r2SCAN gives Sr2Pt2Zn (C2/c) a quadrupole coupling size (Zn) of 21.6 MHz and a highest NQR line (Zn) of 6.31 MHz.

r2SCAN gives Y3CoC4 (P-1) a states at the Fermi level per eV per atom of its element (Y 4d) of 0.35, a states at the Fermi level per eV per atom of its element (Co 3d) of 0.27 and a states at the Fermi level per eV per atom of its element (C 2p) of 0.12.

r2SCAN+rVV10 predicts that C8H12N2O4S2Zn (P21) has a hole mass (along b) of 1.8 m_e.

r2SCAN+U gives KCoO2 (P4/nmm) an electron effective mass of 4.30 electron masses.